Computed values

Crystal	Symmetry	System	Method	H adsorption energy (HSE06) [eV]
TiCrBa$_{4}$S$_{8}$	Pmc2$_{1}$	(010) surface, slab: large	the study of adsorption in HSE06 (starting from r²SCAN's structures)	-0.08